First-principles data

DFT-r2SCAN gives LaP5 [P21/m, No. 11] an E_form of -0.7 eV/atom.
DFT-r2SCAN predicts that Mn5Sn7(110) surface [I4mm, No. 107] has a work function φ of 4.5 eV.
DFT-HSE06 gives BiInO3 [Pna21, No. 33] a computed lowest direct bandgap of 4.25 eV and a bandgap calculated with spin–orbit coupling (SOC) of 3.71 eV.
r2SCAN+rVV10 gives elpasolite Cs2NaYBr6 [Fm-3m, No. 225] a computed electronic band gap of 4.7 eV.
r2SCAN+rVV10 predicts that CuCd4Zn3Sn8Sb16 [I-4] has an atomic volume of 32 Å³ per atom.
DFT (LDA) gives NbPdSi [Pnma, No. 62] a magnetic moment of 0.0 μ_B/atom.
r2SCANh gives LuBi3Nb12O36 [Cm, No. 8] a magnetic moment of 0.0 μ_B/atom.
r2SCAN+rVV10 predicts that ordered Mg0.25Hg0.75Te [P-43m, No. 215] has an E_form of -0.4 eV/atom.
DFT-r2SCAN predicts that PbB2Se4 [P21/c, No. 14] has an interband spacing to the next-higher band at the electron band edge of 0.25 eV, a closest approach in energy of the top valence band to the next lower band around the VBM of 0.00 eV, a hole effective mass in the lightest direction of 0.50 m₀, a largest principal effective mass of holes of 3.14 m₀, a magnitude of the exchange splitting of the valence band edge of 0.00 eV and a splitting between the top two valence bands at the VBM of 0.18 eV.
DFT-r2SCAN predicts that Rh2NbAl [P4/mmm] has an E_form of -0.8 eV/atom.
RPBE predicts that Pd13S2(001) surface [P-1, No. 2] has a surface energy γ of 0.7 J/m^2.
DFT-r2SCAN gives U2Pt2In [P4/mbm, No. 127] (remark: the magnetic order is undecided) a largest atomic magnetic moment of 2.17 Bohr magnetons, a volume magnetization μ0M of 0.00 T, a spin polarization ratio at the Fermi energy (absolute value) of 0.00 % and an energy gain of the FM state over the most stable alternative spin configuration of -12 meV per magnetic atom.
DFT-r2SCAN gives the (10-1) surface of Hf2CuSi2 [C2/m] a work function φ of 4.0 eV.
DFT-HSE06 predicts that Mg7Ta16AsO48 [Fmmm, No. 69] has a computed electronic band gap of 0.0 eV.
r2SCAN+rVV10 gives Y2SnTe [P4/mmm, No. 123] a bulk modulus of 63 GPa.
DFT-r2SCAN predicts that Ti3N2(001) surface [Immm, No. 71] has a work function φ of 3.4 eV.
DFT-PBEsol predicts that ordered Hf0.5Ti2.5C2 [C2/m, No. 12] has an elastic shear modulus of 121 GPa and an elastic modulus (E) of 297 GPa.
DFT-r2SCAN gives Ca3SiO5 [P63mc, No. 186] an ion-clamped dielectric constant (r²SCAN) of 3.01.
DFT-r2SCAN predicts that a v_La⁰ center in La2Pt4In3 [Cmce, No. 64] (in the lanthanum-rich limit) has an E_form of 3.2 eV.
DFT-r2SCAN gives Pt2B [Pnnm, No. 58] an E_form of -0.3 eV/atom.
DFT-r2SCAN predicts that SrCaZn [Pnma, No. 62] has an atomic volume of 37 Å³ per atom.
DFT-r2SCAN predicts that LaMgSb2 [P4/nmm, No. 129] has an elastic shear modulus of 30 GPa and an elastic modulus (E) of 76 GPa.
DFT-PBEsol gives SrTi7Ta8C16 [P-1, No. 2] a bulk modulus of 278 GPa.
DFT-r2SCAN predicts that PmAu5 [F-43m, No. 216] has an E_form of -0.5 eV/atom.
DFT-HSE06 gives IrV3O9 [C2/c, No. 15] a computed electronic band gap of 1.7 eV.
r2SCAN+rVV10 gives SrEr2Se4(001) surface [P2/m, No. 10] a surface energy γ of 0.7 J/m^2.
DFT-r2SCAN gives the (410) surface of BaY2O4 [Pnma] a surface energy γ of 1.2 J/m^2.
r2SCAN+rVV10 predicts that a v_Ag⁰ center in AgCd2GaTe4 [I-42m, No. 121] (in the silver-rich limit) has an E_form of 0.7 eV.
DFT-r2SCAN gives Gd2S3-type Sc2O3 an E_form of -3.7 eV/atom. When Sc2O3 (Ia-3) is measured, the formation enthalpy is -1910.6 kJ/mol.
DFT-r2SCAN predicts that NiCu4Al5 [C2/m, No. 12] has a bulk modulus of 134 GPa.
DFT-r2SCAN gives IrAl2 [Pnma, No. 62] an E_form of -0.8 eV/atom.
DFT-r2SCAN gives the (310) surface of NdMn4Si2 [P42/mnm] a surface energy γ of 1.7 J/m^2.